DFT results

PBEsol+U predicts that Cu3SeSCl2 (C2) (remark: doubtful: it includes the strain energy of another functional's geometry) has a ΔE_mix vs. I213 Cu3Se2Cl2 and I213 Cu3S2Cl2 of -1.176 meV/atom.